r2SCAN+rVV10 predicts that Pca2₁ ZrO₂ with 6.25% Ca on cation sites, compensated by vacancies on 3.12% of O sites ((111) growth plane, 0% biaxial strain, disorder represented by a single quasi-random Zr₃₀Ca₂O₆₂ supercell) (remark: the polar phase is strongly distorted) has a mean BEC of Ca of 2.52 e, a mean BEC of Zr of 5.35 e and a mean BEC of O of -2.67 e.